Ta2TeSe3 in P3m1 | optB86b-vdW | density: 8.75 g/cm³ | states at Fermi level: 0.964 per eV per atom
Li4CuCl5 in C2/m | HSE06 | theoretical least direct gap: 4.82 eV
LiMnSb in F-43m | r²SCAN+rVV10 | energy of formation: -0.43 eV per atom
ZnSnAsP in I212121 | r²SCANh | theoretical least direct gap: 1.27 eV | density: 5.06 g/cm³ | energy above competing phases: 5 meV/atom
Ba2MnZn2P2O2 in I4/mmm | r2SCAN (remark: the magnetic order is undecided) | net moment: 0.00 μB per atom
PbCu2S2 in P-3m1 | r²SCAN+rVV10 | density: 7.18 g/cm³ | energy above competing phases: 53 meV/atom | cohesive energy: 3.85 eV/atom
CuF3 in R-3 | r²SCAN+rVV10 (remark: the magnetic order is undecided) | largest atomic moment: 1.20 μB | magnetisation: 0.49 T | lead of parallel spins over the best other order: 0.0 meV per magnetic atom
NbNi5I2 in I4/mmm | r²SCAN+rVV10 | density: 7.68 g/cm³ | energy above competing phases: 181 meV/atom | cohesive energy: 4.37 eV/atom | states at Fermi level: 0.50 per eV per atom